Simulation summary

Within LDA, the (001) surface of SrCu2In5 (C2/m) (12.1 Å film) is found to have a DOS within ~0.2 eV of EF of 0.395 states/eV per atom.

rhombohedral YInSe3 (R3c) was studied in AM05, where its computed maximum gap around the Fermi energy equals 1.143 eV and its computed energy of the lowest unoccupied state relative to the highest occupied state equals 1.143 eV.

rhombohedral CoNi2Al2(10-11) surface (R-3m) (film thickness 9.1 Å) was studied in PBEsol+DMFT, where its largest local d moment surviving at long times in the paramagnet equals 0.393 Bohr magnetons, its max. instantaneous d moment equals 1.418 Bohr magnetons and its quasiparticle mass renormalisation equals 1.739.

Within HSEsol, tetragonal CaTaNO2(100) surface (I4/mcm) (film thickness 5.4 Å) (remark: doubtful: it includes the strain energy of another functional's geometry) is found to have a specific surface energy of 1.3 J m⁻².

Within r²SCAN, the neutral selenium self-interstitial (Se_i) in orthorhombic Pb7S5SeTe (Imm2) (supercell size: 28 atoms) (remark: doubtful: the cell may not be fully relaxed) is found to have a maximum atomic displacement in the host lattice of 1.323 angstrom.

Within PBEsol, a slab model of the (001) surface of AgCl (thickness of about 8 Å, with substitution of the outermost Ag by Rb) is found to have a computed band gap of 0.0 eV.

Within r²SCAN, monoclinic K4CuAgSb2 (C2/m) is found to have an electron effective mass of 0.41 m_e.

A slab model of the (100) surface of Au4Ag5In (around 7 Å in thickness, indices relative to the ordered structure's axes, outermost Ag exchanged for Cu) was studied in LDA, where its workfunction equals 4.9 eV.

Within HISS, orthorhombic Cd2ZnSSe2(110) surface (Cmc2_1) (film thickness 6.2 Å) is found to have a computed minimum vertical band gap of 2.961 eV.

hexagonal LaCuIn(10-10) surface (P-62m) (film thickness 19.3 Å) was studied in r²SCAN+SOC (remark: doubtful: it includes the strain energy of another functional's geometry), where its specific surface energy equals 1.1 J m⁻².

Within HISS, orthorhombic TaMoSi(010) surface (Ima2) (film thickness 12.0 Å) is found to have a computed band gap of 0.0 eV.

tetragonal MgSc2Ni (P4/mmm) was studied in HISS, where its DOS within ~0.4 eV of EF equals 0.523 states/eV per atom.

Within HSE06, silver replacing nickel (Ag_Ni) (site 1 of 3) in hexagonal CrNi7 (P-6m2) (1-in-21 replacement) (remark: doubtful) is found to have a total magnetic moment per cell of 24.91 Bohr magnetons.

Within MACE-MPA-0 (machine-learned potential), orthorhombic FeNi5 (Cmmm) is found to have a formation energy from the elements of -0.1 eV per atom.

Within HSE06, P substituting for S (site 1 of 3) in Pb5SnS3Se3 (Pmm2) (1 in 12) (remark: doubtful) is found to have a substitution energy E_sub of 1.8 eV.

Within PBEsol, tetragonal CaRhN(110) surface (P4/mmm) (film thickness 7.5 Å) (remark: doubtful) is found to have a workfunction of 3.6 eV.

Arsenic replacing germanium (As_Ge) (next to 1 Si and 3 Sn) in trigonal SnGe4Si (P3m1) (1-in-16 replacement) was studied in PBEsol (remark: doubtful), where its substitution energy E_sub equals 0.0 eV.

Within SevenNet-0 (machine-learned potential), orthorhombic GdNi2Pd2In (Imm2) is found to have a VRH shear modulus G of 31.20 GPa, an E_Hill of 86.27 GPa, a maximum phonon frequency at Γ (simulation cell) of 253.8 1/cm, a VRH Poisson's ratio of 0.382, a longitudinal sound velocity vl (polycrystalline) of 4.039 km/s and a S-wave velocity of the polycrystalline material of 1.763 km/s.

Within r²SCAN+D3(BJ)-ATM, rhombohedral Mg3IrO6 (R-3) (remark: not the ground state) is found to have a maximum local spin moment of 1.406 Bohr magnetons.

Within r²SCAN, a neutral nitrogen vacancy defect (Vac_N) (2-fold site) in monoclinic BaN3Cl (P2_1/m) (supercell size: 30 atoms) (remark: doubtful: the result may have an error that comes from the set-up or the analysis) is found to have a maximum local spin moment of 0.175 Bohr magnetons.

The (100) surface of ScHfCu (P4/nmm) (6.3 Å film) was studied in WC (remark: doubtful: it includes the strain energy of another functional's geometry), where its specific surface energy equals 2.0 J m⁻².

Within PET-OMat-S (machine-learned potential), RhCo3Pt2 (P-3m1) is found to have a lowest Γ-point phonon frequency excluding acoustic modes (imaginary reported as negative) of 50.47 1/cm.

F substituting for O (site 1 of 3) in La2Si2O7 (C2/m) (1 in 21) was studied in r²SCAN, where its computed maximum gap around the Fermi energy equals 4.479 eV and its computed energy of the lowest unoccupied state relative to the highest occupied state equals 0.490 eV.

Within HISS+SOC, tetragonal Ag2HgGeSe4(100) surface (I-42m) (film thickness 14.7 Å) is found to have a CBM depth below vacuum of 5.3 eV.